Calculated properties

With DD-r2SCAN, we obtain for C on N's site next to Si on N's site in β-Si3N4 (space group P63/m) (in its lowest form at each charge) (remark: not checked against measurements) an Ω_rel at q = 0 of 18.3 Å³, a slope of the defect formation energy versus biaxial strain in the (001) plane (tensile positive) for charge state 0 of -775 meV/% and a strain derivative of the defect formation energy under uniaxial tension along [100], charge state 0 of -223 meV/%.

Calculations on silicon nitride cluster Si(OH)3-NHSi(NH2)3, first transition state of aqueous Si-N bond cleavage by acid hydrolysis with H3O⁺ (3 further explicit waters, etchant at 1 mol/L, associative path; at this point: Si-O forms) with ωB97M-V/SMD//B3LYP-D4 yield a WBI(Si–N_leaving) of 0.51, an intrinsic atomic orbital (IAO) charge on the Si center of 1.88 e, an IAO partial charge of the leaving nitrogen atom of -0.96 e and a Wiberg bond order of the Si–O bond being formed of 0.19.

With PBEsol ΔSCF on r2SCAN+rVV10 geometries, we obtain for a C atom (bonded to 3 H and C; one of 6 alike) of intact adsorbed Mo(NtBu)2(NMe2)2 on hydroxylated monoclinic HfO2(-111), with 2.3 terminal OH and 2.3 bridging OH per nm² (coverage 0.57 per nm²) (remark: not checked against measurements) a core-level C 1s binding-energy shift (relative to C bonded to 3 H and C in gaseous Mo(NtBu)2(NMe2)2) of -0.12 eV.

With optB88-vdW//rev-vdW-DF2, we obtain for the reaction Ti(N(CH3)2)2Cl2* → Ti(N(CH3)2)Cl2* + N(CH3)2* on Si-terminated C54-TiSi2(111) precovered with 3.7 N(CH3)2 per nm² (1.36 nm² cell) (remark: the same calculation in rev-vdW-DF2 missed its lab check on clean surfaces' barriers; the barrier may be too high, as the path starts above the reactants' lowest state; the layer rearranges into a higher form than its reference, and a lower one may exist) an activation energy from the adsorbed reactant of 2.41 eV and a transition-state energy relative to the gas-phase reactant of 1.73 eV.

With a mean-field microkinetic model on rev-vdW-DF2 (worse than guessing on published processes), we obtain for thermal ALD of ZrAl3 on Al-terminated D023-ZrAl3(110) from ZrCl4, then Al(CH3)2Cl, then H2 (doses: 10 Pa for 2 s then 100 Pa for 10 s then 100 Pa for 10 s, with 5 s purges) (remark: this model missed its lab check; saturation is unsure, as dense layers rebuild the surface; self-limited growth, with solid C favoured; the amount may depend on the film's assumed reach) a net Al GPC at 400 °C of 7.4 atoms/nm² and a net Zr GPC at 400 °C of 2.5 atoms/nm².

Calculations on the product complex of the gas-phase abstraction Ti(N(CH3)2)2Cl2 + OH → Ti(CH3NCH2)(N(CH3)2)Cl2 + H2O (doublet) with PW6B95-D3(BJ)//ωB97X-D3(BJ) (remark: not checked against measurements) yield a H − H(separated reactants) at 298 K of -243.0 kJ mol⁻¹.

With HISS, we obtain for the Cl-for-O substitution in amorphous In-Ga oxide with 3 In to every 1 Ga (at an O site originally bonded to Ga at 1.84 Å, Ga at 1.98 Å, In at 2.24 Å, In at 2.43 Å) (remark: a learned potential made the glass; not checked against measurements; one site in one model; includes a lasting rearrangement of the glass) a Fermi level, counted upwards from the conduction band minimum, at which the ion takes two electrons and parts into a neutral O vacancy and a distant ion (charge +1) of 0.97 eV.

Calculations on gaseous SiCl(OMe)3 (name: chlorotrimethoxysilane) with binary-encounter-Bethe (BEB) theory on G0W0 levels//ωB97X-D3(BJ) (remark: not checked against measurements) yield a kiz (Maxwellian, Te = 2 eV) of 2.5e-16 m³/s, a kiz (Maxwellian, Te = 3 eV) of 2.6e-15 m³/s, a kiz (Maxwellian, Te = 5 eV) of 2e-14 m³/s and a kiz (Maxwellian, Te = 10 eV) of 1.2e-13 m³/s.

With r2SCAN+rVV10, we obtain for the etch step I2(g) → I (held as an anion, near the surface but with no covalent bond to it) + I (on a further Si), with the surface's Si-Si parted, and Si-H formed (the first reaction of I2 near the Si-Si back bond of (*Si)SiI3; once the site has reacted with 2 HI) on hydrogen-passivated Si(100)-2×1 surface with one hydrogen atom on each dimer atom (1.18 nm² cell) (remark: the saddle covers only part of the step) a zero-point vibrational energy (ZPVE) correction to the barrier height from the adsorbed state of 0.00 eV and a ZPE(TS) − ZPE(separated reactants) of 0.01 eV.

Calculations on the aqueous oxidation of the Si-Ge bond of Si(OH)2-Ge on an edge of a ten-atom cage cut from silicon and capped with H, as on a (100) face, with Si elsewhere (a cluster model of SiGe) by H2O2 (3 further explicit waters, etchant at 1 mol/L, multistep oxidation) with ωB97M-V/SMD//B3LYP-D4 (remark: this method missed its lab check; ωB97M-V's barriers for Ge and SiGe are far above those from measured etch rates) yield a Gibbs free energy of activation ΔG‡ at 25 °C for the greatest climb from the reactants or any previously reached minimum of 80.8 kJ mol⁻¹, a decadic logarithm of the Eyring–Polanyi rate per bond in s⁻¹ at 25 °C with etchant at 1 mol dm⁻³ of -1.4 and a log10 of the dilute-limit bimolecular TST rate constant per bond in M⁻¹ s⁻¹ at 25 °C of -1.4.

Calculations on zinc blende AlN with Li on 2.08% of the cation sites and Hf on 4.17% of the cation sites (stress-free, one quasi-random Al45Hf2LiN48 cell) with r2SCAN+rVV10 yield an effective coordination number (ECN) of Al of 4.0, a mean bond length around Al of 1.892 Å, an effective coordination number (ECN) of Li of 4.0, a mean bond length around Li of 2.041 Å, an effective coordination number (ECN) of Hf of 4.0 and a mean bond length around Hf of 2.025 Å.

With DFT-r2SCAN, we obtain for a Ga atom (bonded to 4 O; 3.64 Å from the defect) at interstitial H (charge -1; as H on metal; nearest metals Ga at 1.6 Å, Ga at 1.8 Å, Ga at 2.8 Å, Ga at 2.8 Å and Ga at 3.0 Å) in amorphous Ga2O3 (remark: such values missed their lab check; a learned potential made the glass; usually not the lowest form at this charge; includes a lasting rearrangement of the glass) a ⁷¹Ga quadrupolar coupling constant C_Q of 19.2 MHz and an EFG asymmetry parameter η of 0.75.

With r2SCAN with half a core hole, we obtain for an O atom (neighbours Ga at 1.82 Å (which has 4 O), Ga at 1.86 Å (4 O), Zn at 2.03 Å (4 O)) in amorphous In-Ga-Zn-O (In:Ga:Zn = 1:1:2) (defect-free, quenched sample 5, 1 eV broadening, energy scale calibrated to ZnO's measured peak) (remark: such values missed their lab check; a learned potential made the glass) an O K-edge XANES onset energy at σ = 0.25 Mb of 532.98 eV, an O K-edge absorption centroid position in the 528–548 eV window of 538.95 eV, a 1st peak energy in O K-XANES (of 2 peaks) of 537.2 eV and a position of the 2nd of 2 oxygen K-edge absorption peaks of 546.2 eV.

With r2SCAN+rVV10, we obtain for the reaction Si2H6(g) → SiH3* + SiH3* (dissociative adsorption; SiH3 goes to the P atom and SiH3 to the In atom) at the two atoms of one dimer (bare In and bare P) on clean InP(001)-2×4 with mixed dimers (2.77 nm² cell) (remark: not checked against measurements) a best-site reaction energy, separated reactants to product (best of the sites found) of -1.15 eV.

Calculations on calcium diffusion by exchange with a vacancy in cubic RhAl (space group Pm-3m) (on Rh's site, paired with a vacancy of Rh) with PBEsol on r2SCAN geometries (remark: not checked against measurements; may not be converged with the cell's size) yield a solute–vacancy binding enthalpy at 0 K (positive when the pair is bound) of 0.26 eV.

With PBEsol on r2SCAN geometries, we obtain for amorphous TeO2 with one added Ru atom (mean over cells' lowest sites) (remark: not checked against measurements; a learned potential made the glass) a (+4/+3) thermodynamic transition level above the valence band edge of 0.92 eV, a (+3/+1) thermodynamic transition level above the valence band edge of 1.10 eV, a (+1/0) thermodynamic transition level above the valence band edge of 1.68 eV and a (0/−1) thermodynamic transition level above the valence band edge of 1.89 eV.

With DFT-r2SCAN, we obtain for orthorhombic PtSi (space group Pnma) (MnP-type structure, axes b < a < c, in tension along [010], other stresses relaxed) (remark: in r2SCAN the structure is unstable, or nearly so, even before it's strained) a volume change at 15% tensile strain of 4.5 %, a volume change at 16.2% tensile strain of 4.5 % and a volume change at 17.5% tensile strain of 4.2 %.

Calculations on an O atom (bonded to 3 In; 3.17 Å from the defect) at interstitial H (charge -1; as a hydroxyl; nearest metals Zn at 2.5 Å, Ga at 2.7 Å, In at 2.7 Å, Zn at 2.7 Å and In at 2.9 Å) in amorphous In-Ga-Zn oxide (In:Ga:Zn = 3:1:1) with DFT-r2SCAN (remark: such values missed their lab check; a learned potential made the glass; it may ionize in a larger cell; metals trap two of the electrons, and in HSE06 such forms are almost never as stable as charge +1) yield an electric quadrupole coupling constant C_Q of the O-17 nucleus of 5.64 MHz and an EFG asymmetry parameter η of 0.82.

With r2SCAN+rVV10, we obtain for Gd on Zn's site in ZnTe (space group F-43m) a N_unpaired (excluding 4f, q = +1) of 0.0, a N_unpaired (excluding 4f, q = 0) of 1 and a N_unpaired (excluding 4f, q = -1) of 0.0.

Calculations on the reaction Al(C2H5)3Cl* + NiCl* → Al(C2H5)2Cl* + Ni(C2H5)Cl* on Al-terminated NiAl(100) with r2SCAN+rVV10//rev-vdW-DF2 (remark: the same calculation in rev-vdW-DF2 missed its lab check; the saddle is only one stage's, and another may be higher; DFT didn't follow the whole path) yield an Ea relative to separately adsorbed reactants of 0.45 eV.

With PBEsol on HSE06 geometries, we obtain for nickel at the boron position (NiB) in c-BN (charge +1, spin 1, about Cs symmetry, nucleus: B with 4 N at 1.55 to 1.57 Å, 2.58 Å from the atom with the most spin) a ¹¹B Fermi contact term A_iso of -2.96 MHz, a ¹¹B anisotropic hyperfine constant b (A∥ = a + 2b) of 1.03 MHz, an e²qQ/h for ¹¹B of -0.28 MHz and an integrated spin magnetization in the atom's Voronoi volume of 0.001 electrons.

With TASK, we obtain for the near-interfacial P_Ge defect with H incorporated in GeO2-on-Ge(001) (3.6 Å into the Ge from interface 1) (remark: one site in one model; shallow levels aren't counted) a charge state stable for all Fermi levels in the Ge band gap of 0.00 e.

With DFT-HSE06, we obtain for an As vacancy near the interface of pseudomorphic In0.5Al0.5As on In0.5Ga0.5As(001) (5.1 Å into the In0.5Al0.5As from interface 1, at a site bonded to 2 Al + 2 In) (remark: one site in one model; this method missed its lab check) an isotropic HFCC (27Al) of the atom with the largest spin population, charge state -2 of 273.5 MHz.

With RPBE//r2SCAN+rVV10, we obtain for the reaction Sb(CH3)3(g) → Sb(CH3)2* + CH3* (dissociative adsorption) at the two atoms of one dimer (bare Ge and bare Ge) on otherwise H-terminated Ge(001)-(2×1) (2.56 nm² cell) (remark: r2SCAN+rVV10 missed its lab check on barriers; one fragment hasn't reached its own site) an activation barrier from the adsorbed state of 1.48 eV and an ETS − E(separated reactants) of 1.06 eV.